(110) cubic C surface in Fd-3m, no. 227, 16.4 Å film, hydrogen-capped by non-SCC DFTB+LJ (tight binding) => calculated minimum vertical band gap 7.769 eV; vs observed: bulk C (diamond, Fd-3m): smallest direct gap = 7.3 eV (Γ25'v to Γ15c)
Bi2Te3 in R-3m, sheet, 1 layer by DFT (LDA) => calculated minimum vertical band gap 1.212 eV; vs observed: bulk Bi2Te3 (R-3m): smallest direct gap = 0.18 eV